Within PBEsol, SiC [Pm, #6] is found to have a N(E) within ~0.2 eV of EF of 0.232 states/eV per atom.